compound  system  theory  shortest nonbonded C···In distance between adsorbate C and surface In [Å]  largest change in C–H bond distance upon adsorption [Å]
CH$_4$ adsorbed on fluorinated bixbyite In$_2$O$_3$(111) with 3.4 bridging F per nm²  coverage 0.56 per nm², intact  r2SCAN+rVV10  3.43  0.005